Simulation summary

[r2SCAN+rVV10] BaCuSiTe3 (Pc): density ρ = 5.46 g/cm3, formation energy ΔE_cp relative to the most competing phases = 14 meV/atom, atomisation energy per atom = 3.90 eV per atom [observed: BaCuSiTe3 (monoclinic): density 5.444 g/cm³ (from X-ray cell)]
[DFT-r2SCAN] Ba2ZnSe3 (Pnma): density ρ = 5.31 g/cm3, formation energy ΔE_cp relative to the most competing phases = -5 meV/atom, atomisation energy per atom = 4.07 eV per atom
[DFT-r2SCAN] ScZr (P-6m2, hexagonal): density ρ = 4.72 g/cm3, formation energy ΔE_cp relative to the most competing phases = 37 meV/atom, atomisation energy per atom = 4.83 eV per atom, total DOS at the Fermi energy = 1.26 per eV per atom
[r2SCAN+rVV10] Cs2Pd3Bi2 (C2/m, monoclinic): density ρ = 7.68 g/cm3, formation energy ΔE_cp relative to the most competing phases = 40 meV/atom, atomisation energy per atom = 3.21 eV per atom, total DOS at the Fermi energy = 0.40 per eV per atom
[DFT-r2SCAN] Pt2CuSi4 (R-3m): density ρ = 8.67 g/cm3, formation energy ΔE_cp relative to the most competing phases = 78 meV/atom, atomisation energy per atom = 5.17 eV per atom, total DOS at the Fermi energy = 0.33 per eV per atom
[r2SCAN+rVV10] ordered HfTe1.5S1.5 (Pm, monoclinic): density ρ = 6.87 g/cm3, formation energy ΔE_cp relative to the most competing phases = 234 meV/atom, atomisation energy per atom = 4.73 eV per atom, total DOS at the Fermi energy = 0.15 per eV per atom
[DFT-r2SCAN] Pd5BiSe2 (I4/mmm, tetragonal): density ρ = 9.46 g/cm3, formation energy ΔE_cp relative to the most competing phases = 39 meV/atom, atomisation energy per atom = 3.76 eV per atom, total DOS at the Fermi energy = 0.45 per eV per atom
[r2SCAN+rVV10] Hf(CN2)2 (Pbcn): density ρ = 4.10 g/cm3, formation energy ΔE_cp relative to the most competing phases = 46 meV/atom, atomisation energy per atom = 6.54 eV per atom